Relaxed structures from a DFT study of W substituting for Sc at the coincidence interface of Al3Sc(111) with O-terminated α-quartz SiO2(0001)

They can include metastable forms and reference structures, such as a clean host or a free molecule. Learned potentials proposed many of the starting structures, and made any amorphous part.

A periodic cell (Al60O48Sc19Si20W), relaxed in r2SCAN with the first 24 atoms held:
148
Lattice="8.6688 5.0049 0 -8.6688 5.0049 0 -0.9895 0.6145 26.0755" pbc="T T T"
Si -1.861 3.516 21.544
Si -6.321 6.066 21.567
Si 2.376 6.011 21.687
Si -1.43 8.113 21.749
O 2.099 2.583 21.96
O -2.145 4.993 22.058
O 1.904 7.372 22.425
O -1.345 9.436 22.685
O -1.459 2.54 22.798
O 2.559 5.065 23.048
O -6.461 5.19 22.994
O -0.917 7.055 22.97
Al 2.22 3.282 23.623
Al -2.137 5.674 23.707
Al 2.312 8.431 23.849
Sc 6.624 5.895 24.072
Al -0.446 3.307 24.202
Sc 0.767 5.935 24.161
Al -0.732 8.459 24.285
Al -3.807 3.241 24.42
Al 3.835 5.717 24.376
Sc -4.898 5.806 24.434
Al -7.719 5.936 24.428
Al -3.647 8.241 24.405
Sc -1.079 3.605 0.403
Al 3.317 6.037 0.437
Al 0.341 1.075 0.521
Al 1.836 3.602 0.51
Al 0.362 6.05 0.507
Sc 1.814 8.495 0.451
Al -1.115 8.58 0.486
Al -3.967 3.551 0.647
Al -5.417 6.021 0.593
Al 6.176 6.033 0.584
Al -2.542 6.078 0.631
Sc 4.673 3.513 0.666
Al -1.075 1.893 2.882
Sc 1.809 1.889 2.901
Al -5.431 4.373 2.918
Al -2.516 4.364 2.92
Al 0.353 4.387 2.883
Al 3.223 4.396 2.917
Sc -1.077 6.905 2.902
Al 1.804 6.883 2.888
Sc 4.685 6.865 2.931
Al 0.363 9.402 2.889
Al 6.144 4.392 2.954
Al -3.972 6.869 2.959
Al -2.524 2.718 5.28
Al 0.354 2.723 5.272
Al 3.237 2.723 5.287
Al -6.869 5.218 5.261
Sc -3.965 5.214 5.303
Al -1.086 5.224 5.274
Sc 1.795 5.239 5.292
Al 4.69 5.227 5.306
Sc 7.583 5.219 5.287
Al -2.529 7.715 5.295
Al 0.361 7.725 5.26
Al 3.259 7.72 5.299
Sc -1.1 3.548 7.646
Al 1.783 3.594 7.65
Al -5.422 6.038 7.628
Al -1.094 8.527 7.627
Sc 1.803 8.544 7.63
Al 0.308 1.021 7.661
Al -3.981 3.57 7.693
Sc 4.647 3.562 7.668
Al -2.554 6.039 7.679
Al 0.325 6.059 7.655
Al 3.234 6.054 7.707
Al 6.121 6.053 7.663
W -1.116 6.883 9.833
Sc 1.797 1.937 9.913
Al 6.262 4.369 9.899
Al -1.075 1.88 10.032
Al -5.457 4.367 9.99
Al 0.341 4.472 10.017
Al -3.966 6.812 9.954
Al 0.334 9.31 10.004
Al 1.693 6.851 10.131
Sc 4.7 6.927 10.051
Al -2.446 4.407 10.193
Al 3.217 4.441 10.26
Al -2.503 7.619 12.035
Al -7.065 5.396 12.103
Al 5.172 5.004 12.203
Al 0.018 6.746 12.323
Al 2.44 7.963 12.397
Al 2.291 2.974 12.477
Sc -4.24 4.864 12.525
Sc -0.938 1.966 12.892
O 0.712 3.267 13.337
O -3.295 6.545 13.321
O -8.531 5.317 13.376
O -4.764 3.013 13.508
O -0.416 5.589 13.572
O 5.801 6.18 13.557
O 1.014 7.861 13.64
O 3.294 3.114 13.928
Si 0.152 4.368 14.397
Si 4.634 6.91 14.454
Si -4.262 7.146 14.502
Si 0.401 9.137 14.476
O -1.046 3.383 15.012
O 3.57 5.81 14.964
O -4.923 5.755 15.082
O -0.958 8.624 15.152
O -7.335 4.811 15.613
O 1.164 4.814 15.566
O -3.393 2.655 15.732
O -3.407 7.823 15.673
Si 2.531 5.443 16.159
Si -2.007 3.209 16.339
Si -5.994 5.444 16.266
Si -2.031 8.327 16.317
O 2.207 6.838 16.923
O -2.176 4.659 17
O 6.31 4.707 17.07
O -6.24 6.799 17.123
O -5.399 4.298 17.221
O 3.156 4.36 17.182
O -1.472 7.2 17.328
O -1.422 2.137 17.402
Si 2.804 7.941 17.946
Si 2.803 3.059 18.087
Si 7.008 5.701 18.131
Si -1.668 5.774 18.068
O -0.249 10.053 18.549
O -0.237 5.326 18.649
O 4.125 7.349 18.64
O 1.521 3.405 19
O -4.595 7.74 19.039
O 1.68 8.287 19.042
O -2.779 5.876 19.231
O 6.051 5.812 19.435
Si 0.574 9.259 19.696
Si 0.473 4.372 19.753
Si 4.851 6.772 19.953
Si -3.767 6.816 20.102
O -0.646 3.463 20.461
O -0.395 8.268 20.526
O -7.401 5.398 20.582
O -3.198 2.943 20.833
O 1.194 5.37 20.811
O 3.751 5.991 20.85
O -4.829 5.901 20.925
O -2.87 7.741 21.104

A periodic cell (Al60O48Sc19Si20W), relaxed in r2SCAN with the first 24 atoms held:
148
Lattice="8.6688 5.0049 0 -8.6688 5.0049 0 -0.9895 0.6145 26.0755" pbc="T T T"
Si -1.861 3.516 21.544
Si -6.321 6.066 21.567
Si 2.376 6.011 21.687
Si -1.43 8.113 21.749
O 2.099 2.583 21.96
O -2.145 4.993 22.058
O 1.904 7.372 22.425
O -1.345 9.436 22.685
O -1.459 2.54 22.798
O 2.559 5.065 23.048
O -6.461 5.19 22.994
O -0.917 7.055 22.97
Al 2.22 3.282 23.623
Al -2.137 5.674 23.707
Al 2.312 8.431 23.849
Sc 6.624 5.895 24.072
Al -0.446 3.307 24.202
Sc 0.767 5.935 24.161
Al -0.732 8.459 24.285
Al -3.807 3.241 24.42
Al 3.835 5.717 24.376
Sc -4.898 5.806 24.434
Al -7.719 5.936 24.428
Al -3.647 8.241 24.405
Sc -1.065 3.6 0.405
Al 3.329 6.032 0.439
Al 0.355 1.07 0.524
Al 1.85 3.596 0.508
Al 0.378 6.045 0.51
Sc 1.826 8.492 0.451
Al -1.101 8.575 0.489
Al -5.405 6.019 0.595
Al 6.19 6.029 0.586
Al -2.527 6.076 0.63
Sc 4.689 3.51 0.669
Al -3.951 3.551 0.653
Al -1.051 1.888 2.885
Sc 1.834 1.883 2.909
Al -5.407 4.366 2.922
Al -2.491 4.358 2.921
Al 0.376 4.38 2.884
Al 3.25 4.389 2.921
Sc -1.054 6.897 2.902
Al 1.829 6.874 2.887
Sc 4.712 6.858 2.936
Al 0.385 9.395 2.888
Al 6.169 4.385 2.956
Al -3.946 6.863 2.964
Al -2.486 2.717 5.282
Al 0.4 2.719 5.278
Al 3.275 2.711 5.299
Al -6.833 5.224 5.274
Sc -3.952 5.199 5.314
Al -1.054 5.215 5.272
Sc 1.84 5.216 5.294
Al 4.737 5.213 5.316
Sc 7.633 5.229 5.285
Al -2.498 7.711 5.298
Al 0.398 7.719 5.252
Al 3.293 7.699 5.296
Sc -1.058 3.569 7.638
Al 0.396 6.034 7.646
Sc 1.847 8.506 7.615
Al -1.04 8.558 7.613
Al 0.403 1.043 7.662
Al -3.937 3.533 7.703
Sc 4.731 3.548 7.694
Al 1.839 3.556 7.669
Al -5.417 6.05 7.655
Al -2.554 6.012 7.68
Al 3.287 6.034 7.709
Al 6.197 6.047 7.677
W 1.851 1.946 9.845
Sc -1.077 6.851 9.933
Al 0.418 9.383 9.923
Al -0.938 1.869 9.979
Al -5.468 4.392 9.96
Al 0.44 4.355 10.032
Al 6.343 4.47 9.97
Al -4.014 6.814 10.014
Sc 4.743 6.893 10.06
Al 3.259 4.363 10.165
Al 1.793 6.774 10.185
Al -2.38 4.28 10.258
Al -7.055 5.462 12.01
Al -2.549 7.612 12.148
Al 5.052 4.915 12.222
Al 2.255 3.004 12.356
Al 2.404 8.03 12.381
Sc -4.198 4.896 12.48
Al -0.054 6.781 12.552
Sc -1.087 2.012 12.835
O 0.639 3.325 13.191
O -8.557 5.405 13.272
O -3.355 6.528 13.398
O -4.81 3.081 13.513
O 5.689 6.201 13.496
O 1.01 7.966 13.659
O -0.41 5.643 13.823
O 3.168 3.064 13.88
Si 0.167 4.302 14.415
Si 4.567 6.945 14.437
Si 0.343 9.261 14.428
Si -4.363 7.161 14.517
O -1.027 3.285 14.993
O 3.505 5.84 14.95
O -1.032 8.72 15.069
O -4.98 5.794 15.164
O 1.217 4.629 15.593
O -7.448 4.95 15.596
O -3.487 7.923 15.625
O -3.404 2.645 15.711
Si 2.524 5.388 16.169
Si -2.008 3.177 16.319
Si -6.079 5.465 16.3
Si -2.079 8.359 16.251
O -2.156 4.637 16.962
O 2.149 6.755 16.962
O 6.298 4.704 17.075
O -5.515 4.236 17.163
O 3.21 4.335 17.185
O -6.278 6.779 17.223
O -1.511 7.186 17.21
O -1.436 2.124 17.404
Si 2.755 7.893 17.943
Si -1.694 5.79 18.013
Si 2.792 3.076 18.12
Si 7 5.69 18.134
O 4.107 7.354 18.629
O -0.255 10.046 18.552
O -0.276 5.383 18.656
O 1.499 3.478 18.986
O -4.626 7.775 19.097
O 1.661 8.259 19.06
O -2.821 5.907 19.163
O 6.039 5.811 19.433
Si 0.443 4.421 19.748
Si 0.57 9.256 19.699
Si 4.842 6.778 19.943
Si -3.776 6.817 20.103
O -0.655 3.482 20.451
O -0.402 8.271 20.528
O -7.398 5.397 20.577
O -3.199 2.943 20.827
O 1.173 5.394 20.821
O 3.744 5.993 20.84
O -4.826 5.891 20.929
O -2.864 7.722 21.107

A periodic cell (Al60O48Sc19Si20W), relaxed in r2SCAN with the first 24 atoms held:
148
Lattice="8.6688 5.0049 0 -8.6688 5.0049 0 -0.9895 0.6145 26.0755" pbc="T T T"
Si -1.861 3.516 21.544
Si -6.321 6.066 21.567
Si 2.376 6.011 21.687
Si -1.43 8.113 21.749
O 2.099 2.583 21.96
O -2.145 4.993 22.058
O 1.904 7.372 22.425
O -1.345 9.436 22.685
O -1.459 2.54 22.798
O 2.559 5.065 23.048
O -6.461 5.19 22.994
O -0.917 7.055 22.97
Al 2.22 3.282 23.623
Al -2.137 5.674 23.707
Al 2.312 8.431 23.849
Sc 6.624 5.895 24.072
Al -0.446 3.307 24.202
Sc 0.767 5.935 24.161
Al -0.732 8.459 24.285
Al -3.807 3.241 24.42
Al 3.835 5.717 24.376
Sc -4.898 5.806 24.434
Al -7.719 5.936 24.428
Al -3.647 8.241 24.405
Sc -1.105 3.572 0.406
Al 3.295 6.006 0.428
Sc 1.787 8.465 0.445
Al 0.316 1.042 0.513
Al 1.805 3.571 0.506
Al 0.33 6.02 0.496
Al -1.141 8.552 0.481
Al -3.995 3.518 0.631
Sc 4.641 3.479 0.645
Al -5.438 5.984 0.593
Al 6.149 6.003 0.577
Al -2.563 6.05 0.623
Al -1.122 1.837 2.873
Sc 1.757 1.832 2.887
Al -5.486 4.314 2.903
Al -2.562 4.312 2.903
Al 0.302 4.331 2.871
Al 3.179 4.34 2.898
Al 6.095 4.336 2.933
Al -4.018 6.814 2.936
Sc -1.123 6.85 2.883
Al 1.755 6.826 2.875
Sc 4.639 6.816 2.908
Al 0.315 9.345 2.875
Al 0.305 7.654 5.238
Al 3.171 2.636 5.253
Al -2.588 2.651 5.251
Al 0.286 2.651 5.257
Al -6.938 5.14 5.26
Sc -4.042 5.127 5.264
Al -1.147 5.147 5.258
Sc 1.738 5.15 5.263
Al 4.622 5.151 5.263
Sc 7.512 5.158 5.262
Al -2.592 7.637 5.258
Al 3.187 7.637 5.273
Sc -1.178 3.443 7.644
Sc 4.566 3.439 7.594
Al -4.063 3.457 7.617
Al 1.693 3.487 7.634
Al -5.505 5.935 7.601
Al -2.647 5.921 7.629
Al 0.264 5.937 7.622
Al 3.136 5.941 7.643
Al 6.02 5.967 7.597
Al -1.164 8.439 7.569
Al 0.227 0.918 7.668
Sc 1.716 8.43 7.652
W 4.556 6.744 9.705
Al 6.1 4.285 9.764
Sc 1.759 1.854 9.901
Sc -1.163 6.747 9.927
Al -5.478 4.201 9.981
Al -4.022 6.748 9.971
Al 0.26 9.308 10.032
Al -1.289 1.724 10.148
Al -2.624 4.142 10.114
Al 0.267 4.293 10.071
Al 3.248 4.365 10.14
Al 1.768 6.728 10.271
Al 5.526 5.579 11.924
Al -6.985 5.391 12.12
Al -2.51 7.899 12.093
Al 2.295 3.047 12.425
Sc -4.158 4.992 12.453
Al 2.509 7.948 12.503
Al -0.052 6.853 12.592
Sc -0.704 2.039 12.963
O 0.753 3.509 13.285
O -3.349 6.737 13.292
O -8.35 5.376 13.48
O 5.964 6.433 13.533
O -4.685 3.126 13.55
O 1.114 7.915 13.781
O 3.247 3.211 13.91
O -0.498 5.721 13.865
Si 0.227 4.468 14.494
Si 4.763 7.035 14.469
Si -4.3 7.269 14.505
Si 0.492 9.2 14.595
O 3.747 5.881 14.976
O -0.841 3.36 15.137
O -4.91 5.873 15.124
O -0.916 8.713 15.188
O 1.33 4.885 15.58
O -3.408 7.963 15.646
O -3.283 2.763 15.761
O -7.28 4.855 15.764
Si 2.681 5.543 16.162
Si -5.931 5.544 16.342
Si -2.034 8.431 16.317
Si -1.897 3.272 16.397
O 2.326 6.966 16.863
O -2.086 4.75 16.983
O 6.321 4.825 17.053
O 3.252 4.482 17.244
O -6.2 6.919 17.153
O -5.307 4.426 17.317
O -1.509 7.307 17.352
O -1.39 2.22 17.517
Si 2.867 8.03 17.955
Si 2.832 3.178 18.117
Si -1.666 5.87 18.076
Si 7.023 5.753 18.168
O -0.25 10.064 18.564
O -0.246 5.445 18.699
O 4.161 7.395 18.659
O 1.514 3.516 18.977
O 1.694 8.312 19.022
O -4.605 7.824 19.103
O -2.813 5.922 19.207
O 6.057 5.816 19.468
Si 0.578 9.259 19.696
Si 0.447 4.432 19.759
Si 4.853 6.778 19.969
Si -3.782 6.846 20.113
O -0.666 3.485 20.434
O -0.391 8.264 20.525
O -7.404 5.397 20.589
O 3.733 5.983 20.826
O -3.213 2.936 20.873
O 1.161 5.382 20.857
O -4.832 5.906 20.92
O -2.873 7.744 21.124

A periodic cell (Al60O48Sc19Si20W), relaxed in r2SCAN with the first 24 atoms held:
148
Lattice="8.6688 5.0049 0 -8.6688 5.0049 0 -0.9895 0.6145 26.0755" pbc="T T T"
Si -1.861 3.516 21.544
Si -6.321 6.066 21.567
Si 2.376 6.011 21.687
Si -1.43 8.113 21.749
O 2.099 2.583 21.96
O -2.145 4.993 22.058
O 1.904 7.372 22.425
O -1.345 9.436 22.685
O -1.459 2.54 22.798
O 2.559 5.065 23.048
O -6.461 5.19 22.994
O -0.917 7.055 22.97
Al 2.22 3.282 23.623
Al -2.137 5.674 23.707
Al 2.312 8.431 23.849
Sc 6.624 5.895 24.072
Al -0.446 3.307 24.202
Sc 0.767 5.935 24.161
Al -0.732 8.459 24.285
Al -3.807 3.241 24.42
Al 3.835 5.717 24.376
Sc -4.898 5.806 24.434
Al -7.719 5.936 24.428
Al -3.647 8.241 24.405
Sc -1.073 3.571 0.403
Al 3.324 6.004 0.426
Sc 1.82 8.462 0.44
Al 0.345 1.041 0.508
Al 1.84 3.565 0.494
Al 0.367 6.016 0.496
Al -1.11 8.548 0.476
Al -3.962 3.522 0.634
Sc 4.676 3.475 0.642
Al -5.41 5.985 0.585
Al -2.527 6.047 0.613
Al 6.182 6.002 0.568
Al -1.064 1.835 2.862
Sc 1.816 1.828 2.88
Al -5.423 4.31 2.895
Al -2.503 4.305 2.897
Al 0.367 4.327 2.86
Al 3.24 4.335 2.892
Al 6.155 4.33 2.916
Al -3.96 6.81 2.926
Sc -1.065 6.84 2.874
Al 1.816 6.821 2.865
Sc 4.7 6.809 2.906
Al 0.376 9.337 2.86
Al 3.257 2.633 5.242
Al -6.851 5.133 5.24
Sc -3.959 5.123 5.248
Sc 1.827 5.148 5.245
Sc 7.601 5.145 5.214
Al -2.511 7.628 5.241
Al 0.384 7.64 5.222
Al -2.507 2.636 5.265
Al 0.37 2.645 5.252
Al -1.066 5.126 5.256
Al 4.713 5.147 5.264
Al 3.274 7.633 5.272
Al -1.075 8.432 7.52
Al 0.354 0.939 7.587
Sc 4.678 3.427 7.594
Al 1.815 3.479 7.598
Al -5.389 5.921 7.576
Al -2.538 5.901 7.604
Al 0.382 5.934 7.588
Al 6.136 5.955 7.592
Sc 1.804 8.441 7.625
Al -3.954 3.427 7.651
Sc -1.054 3.424 7.674
Al 3.284 5.961 7.651
Sc 1.868 1.82 9.846
Al 6.088 4.186 9.792
Al -5.404 4.247 9.945
Al -3.944 6.691 9.947
Sc -1.019 6.793 9.856
Al 0.388 9.296 9.909
Al -1.035 1.76 10.148
Al -2.47 4.243 10.082
Al 0.427 4.307 10.075
Al 3.249 4.308 10.111
Sc 4.77 6.734 10.073
Al 1.843 6.711 10.172
W -1.208 9.78 11.809
Al -7.107 5.414 12.141
Al -2.315 7.448 12.099
Al 2.331 2.989 12.401
Al 4.91 4.66 12.443
Sc -4.141 4.842 12.416
Al 0.143 6.601 12.496
Al 2.517 7.947 12.46
O 3.869 3.376 13.448
O -8.516 5.101 13.36
O -3.167 6.418 13.392
O -4.636 3.03 13.462
O -0.303 5.378 13.618
O 5.481 5.835 13.63
O 1.274 3.279 13.722
O 1.171 7.75 13.743
Si -4.142 7.224 14.417
Si 0.299 4.227 14.545
Si 4.609 6.862 14.482
Si 0.466 9.023 14.541
O 3.364 5.991 15.049
O -5.145 6.072 14.973
O -0.868 3.294 15.185
O -0.855 8.45 15.232
O -7.347 4.843 15.633
O -3.318 2.613 15.699
O -3.384 7.875 15.652
O 1.056 4.929 15.816
Si -6.042 5.578 16.248
Si 2.438 5.568 16.302
Si -1.954 3.185 16.354
Si -2.004 8.319 16.35
O -2.212 4.65 16.995
O 6.358 4.737 17.026
O -5.353 4.414 17.137
O 2.154 6.954 17.092
O -6.286 6.883 17.168
O 3.173 4.461 17.252
O -1.562 7.204 17.418
O -1.464 2.173 17.526
Si 2.86 8.102 17.973
Si 2.808 3.137 18.121
Si -1.712 5.738 18.081
Si 6.986 5.707 18.151
O 4.19 7.496 18.641
O -0.278 10.054 18.583
O -0.275 5.333 18.682
O -4.583 7.756 19.047
O 1.544 3.462 19.058
O 1.796 8.486 19.116
O -2.82 5.818 19.255
O 5.984 5.767 19.429
Si 0.568 9.311 19.735
Si 0.454 4.395 19.779
Si 4.84 6.795 19.934
Si -3.773 6.807 20.098
O -0.648 3.454 20.471
O -0.369 8.267 20.544
O -7.489 5.474 20.647
O 3.705 6.011 20.791
O -3.199 2.91 20.877
O 1.148 5.385 20.863
O -4.844 5.891 20.916
O -2.864 7.723 21.105

A slab (Al60O48Sc19Si20W, net moment 1.6 μB), relaxed in r2SCAN with the first 24 atoms held:
148
Lattice="8.6688 5.0049 0 -8.6688 5.0049 0 0 0 38.53" pbc="T T F"
Si -1.861 3.516 15.063
Si -6.321 6.066 15.087
Si 2.376 6.011 15.206
Si -1.43 8.113 15.268
O 2.099 2.583 15.479
O -2.145 4.993 15.578
O 1.904 7.372 15.944
O 7.324 4.431 16.205
O -1.459 2.54 16.318
O -6.461 5.19 16.513
O -0.917 7.055 16.489
O 2.559 5.065 16.567
Al 2.22 3.282 17.142
Al -2.137 5.674 17.226
Al 2.312 8.431 17.369
Sc 6.624 5.895 17.591
Al -0.446 3.307 17.721
Sc 0.767 5.935 17.681
Al -0.732 8.459 17.805
Al 0.95 0.931 17.948
Al -3.807 3.241 17.94
Al 5.022 3.236 17.925
Al 3.835 5.717 17.895
Sc -4.898 5.806 17.953
O -3.625 6.889 6.498
O 5.614 6.521 6.592
O 0.321 4.588 6.687
O 1.129 9.075 6.747
O 3.016 3.186 7.557
O 6.41 5.556 7.61
O 1.833 8.017 7.744
Si -4.37 7.159 7.884
O 1.749 2.621 8.004
Si 0.68 3.916 8.088
Si 5.178 6.473 8.149
Si 0.673 9.012 8.297
O 3.817 5.803 8.624
O -4.994 5.879 8.666
O -0.74 8.432 8.749
O -0.551 3.217 8.883
O -3.351 7.869 8.942
O 1.304 5.029 9.097
O -3.139 2.672 9.158
O -7.523 5.138 9.351
Si 2.666 5.578 9.722
Si -2.023 8.302 9.71
Si -6.056 5.65 9.84
Si -1.786 3.174 9.891
O 2.303 6.989 10.438
O -2.106 4.619 10.54
O 6.356 4.72 10.456
O 2.458 1.958 10.777
O -5.456 4.48 10.801
O 3.226 4.532 10.847
O -1.65 7.22 10.863
O -1.449 2.135 11.103
Si 2.853 8.083 11.474
Si 6.972 5.641 11.628
Si -1.725 5.785 11.574
Si 2.835 3.217 11.694
O 8.357 4.976 12.12
O 4.176 7.496 12.188
O -0.291 5.449 12.254
O 1.541 3.553 12.599
O 1.725 8.306 12.62
O 4.067 2.843 12.694
O -2.841 5.861 12.759
O 5.951 5.702 12.912
Si 0.579 9.247 13.228
Si 0.431 4.461 13.298
Si 4.848 6.76 13.435
Si -3.779 6.828 13.635
O -0.648 3.489 14
O -7.425 5.407 14.133
O -0.359 8.246 14.097
O 3.714 5.997 14.337
O -3.177 2.853 14.414
O 1.112 5.4 14.446
O -4.817 5.903 14.5
O -2.872 7.713 14.687
Sc -2.07 4.223 19.997
Al 2.33 6.656 20.022
Sc 0.825 9.114 20.045
Al -0.652 1.694 20.106
Al 0.844 4.218 20.103
Al 6.562 4.194 20.078
Al -0.625 6.666 20.102
Al 2.266 1.637 20.18
Al -4.956 4.17 20.239
Al -3.534 6.697 20.224
Al 5.188 6.652 20.174
Sc 3.682 4.129 20.254
Al -2.068 2.51 22.469
Sc 0.82 2.51 22.485
Al 3.71 2.478 22.539
Al -6.42 4.992 22.502
Al -3.508 4.983 22.507
Al -0.634 5.008 22.459
Al 2.238 5.012 22.502
Al 5.157 5.013 22.532
Al 8.044 5.016 22.472
Sc -2.066 7.525 22.488
Al 0.813 7.5 22.469
Sc 3.694 7.483 22.512
Al 0.815 0.842 24.839
Al -0.631 3.341 24.85
Al -2.073 5.852 24.845
Al -0.63 8.345 24.835
Al -3.519 3.336 24.856
Al 2.247 3.34 24.871
Al 5.156 3.335 24.86
Sc -4.966 5.835 24.878
Al 3.701 5.844 24.875
Sc 6.596 5.84 24.862
Sc 0.809 5.852 24.858
Al 2.26 8.34 24.859
Al -0.64 1.682 27.236
Al 2.259 1.668 27.241
Al -4.967 4.18 27.242
Sc -2.076 4.178 27.186
Sc 3.687 4.173 27.216
Al 6.587 4.169 27.206
Al -3.512 6.682 27.21
Al -0.634 6.677 27.218
Al 5.154 6.674 27.25
Sc 0.811 9.185 27.18
Al 0.809 4.192 27.256
Al 2.249 6.667 27.265
W -2.072 7.534 29.334
Al 8.019 4.969 29.539
Sc 0.819 2.469 29.604
Al 3.783 2.48 29.572
Al -2.041 2.587 29.612
Al -6.471 4.928 29.589
Al 5.111 4.966 29.593
Al -3.437 5.072 29.562
Al -0.637 5.088 29.623
Al 0.729 7.465 29.6
Sc 3.749 7.53 29.632
Al 2.192 5.01 29.72
Al -0.745 8.28 31.722
Al 5.233 3.269 31.834
Al 2.522 3.26 31.923
Sc -4.993 5.673 31.855
Al 3.661 5.681 31.92
Sc 6.577 5.876 31.878
Al 2.009 8.213 31.884
Al 0.792 0.625 31.969

A slab (Al60O48Sc19Si20W, net moment 1.6 μB), relaxed in r2SCAN with the first 24 atoms held:
148
Lattice="8.6688 5.0049 0 -8.6688 5.0049 0 0 0 38.53" pbc="T T F"
Si -1.861 3.516 15.063
Si -6.321 6.066 15.087
Si 2.376 6.011 15.206
Si -1.43 8.113 15.268
O 2.099 2.583 15.479
O -2.145 4.993 15.578
O 1.904 7.372 15.944
O 7.324 4.431 16.205
O -1.459 2.54 16.318
O -6.461 5.19 16.513
O -0.917 7.055 16.489
O 2.559 5.065 16.567
Al 2.22 3.282 17.142
Al -2.137 5.674 17.226
Al 2.312 8.431 17.369
Sc 6.624 5.895 17.591
Al -0.446 3.307 17.721
Sc 0.767 5.935 17.681
Al -0.732 8.459 17.805
Al 0.95 0.931 17.948
Al -3.807 3.241 17.94
Al 5.022 3.236 17.925
Al 3.835 5.717 17.895
Sc -4.898 5.806 17.953
O -3.625 6.89 6.497
O 5.617 6.517 6.592
O 0.319 4.588 6.688
O 1.13 9.073 6.747
O 3.017 3.186 7.559
O 6.412 5.554 7.612
O 1.835 8.016 7.744
Si -4.369 7.159 7.884
O 1.749 2.621 8.003
Si 0.68 3.916 8.087
Si 5.18 6.472 8.149
Si 0.675 9.011 8.297
O 3.819 5.802 8.624
O -4.994 5.879 8.665
O -0.738 8.43 8.75
O -0.55 3.215 8.884
O -3.349 7.869 8.942
O 1.306 5.028 9.096
O -3.138 2.673 9.156
O -7.522 5.138 9.35
Si 2.668 5.578 9.722
Si -2.021 8.302 9.71
Si -6.055 5.65 9.84
Si -1.785 3.175 9.89
O 2.304 6.989 10.437
O -2.106 4.62 10.539
O 6.357 4.72 10.455
O 2.458 1.959 10.776
O -5.456 4.481 10.801
O 3.227 4.532 10.848
O -1.65 7.22 10.864
O -1.45 2.136 11.103
Si 2.853 8.083 11.473
Si 6.972 5.641 11.628
Si -1.724 5.784 11.574
Si 2.835 3.216 11.694
O 8.357 4.976 12.121
O 4.175 7.496 12.188
O -0.291 5.448 12.253
O 1.541 3.552 12.6
O 1.724 8.306 12.619
O 4.067 2.842 12.694
O -2.841 5.86 12.76
O 5.951 5.702 12.911
Si 0.579 9.247 13.227
Si 0.431 4.46 13.298
Si 4.848 6.76 13.435
Si -3.778 6.827 13.635
O -0.648 3.489 14
O -7.425 5.407 14.133
O -0.359 8.246 14.097
O 3.714 5.998 14.337
O -3.177 2.853 14.413
O 1.112 5.4 14.446
O -4.817 5.902 14.5
O -2.872 7.712 14.687
Sc -2.072 4.22 19.997
Al 2.329 6.653 20.022
Sc 0.825 9.112 20.046
Al -0.65 1.691 20.106
Al 0.843 4.216 20.104
Al 6.563 4.191 20.081
Al -0.627 6.665 20.103
Al 2.265 1.637 20.179
Al -4.957 4.17 20.237
Al 5.189 6.649 20.173
Al -3.533 6.698 20.224
Sc 3.681 4.128 20.254
Al -2.068 2.505 22.466
Sc 0.821 2.507 22.488
Al 3.711 2.48 22.541
Al -6.416 4.992 22.501
Al -3.508 4.983 22.505
Al -0.636 5.005 22.462
Al 2.236 5.011 22.501
Al 5.157 5.011 22.53
Al 8.044 5.012 22.474
Sc -2.065 7.523 22.492
Al 0.813 7.495 22.473
Sc 3.695 7.483 22.506
Al 0.811 0.839 24.847
Al -0.627 3.341 24.85
Al -0.625 8.346 24.845
Al -3.527 3.332 24.851
Al 2.251 3.335 24.869
Al 5.155 3.331 24.866
Sc -4.968 5.828 24.878
Al -2.07 5.845 24.853
Sc 0.816 5.848 24.862
Al 3.701 5.848 24.867
Sc 6.594 5.843 24.861
Al 2.263 8.332 24.856
Al -0.64 1.672 27.231
Al 2.267 1.666 27.24
Al -4.967 4.158 27.22
Sc -2.072 4.175 27.178
Sc 3.696 4.175 27.216
Al 6.596 4.181 27.23
Al -3.525 6.668 27.233
Al -0.632 6.668 27.248
Al 2.258 6.675 27.24
Al 5.133 6.681 27.216
Sc 0.817 9.174 27.201
Al 0.803 4.182 27.253
W 3.679 7.491 29.355
Al -2.133 2.542 29.554
Sc 0.817 2.47 29.605
Al 3.71 2.54 29.557
Al -6.354 4.907 29.591
Al -3.522 4.94 29.55
Al 8.077 4.997 29.558
Al 5.085 5.102 29.597
Sc -2.109 7.536 29.602
Al -0.627 5.011 29.652
Al 2.239 5.05 29.686
Al 0.839 7.476 29.678
Al 2.366 8.279 31.845
Al 2.461 3.4 31.858
Sc -4.805 5.91 31.851
Sc 6.731 5.942 31.858
Al 3.711 5.966 31.858
Al -0.475 8.482 31.856
Al 1.021 0.667 31.98
Al 5.109 3.596 31.991
